rock salt cadmium oxide, interstitial Si atom (Si_i) by a hydrogen-like model (on r²SCAN's band mass) (remark: a hydrogen-like estimate) → defect's deepest level, from the nearer band edge 0.11 eV
tin disulfide (Fd-3m, no. 227), interstitial Co atom (Co_i) by r²SCAN, against HSE06's band edges → defect's deepest level, from the nearer band edge 0.59 eV
ordered In0.25Al0.75As (P-43m, no. 215), Ge replacing As (Ge_As) by r²SCAN, against HSE06's band edges → defect's deepest level, from the nearer band edge 0.47 eV, defect's acceptor level, above the valence-band top 0.47 eV, defect's classical barrier to capture 2.36 eV, peak energy of the acceptor's emission 1.48 eV
arsenic trioxide (P2_1, no. 4), Ge replacing As (Ge_As) by r²SCAN+rVV10, against HSE06's band edges → defect's deepest level, from the nearer band edge 1.54 eV, defect's donor level, below the conduction-band bottom 3.06 eV, dopant acceptor level above the valence-band top 1.54 eV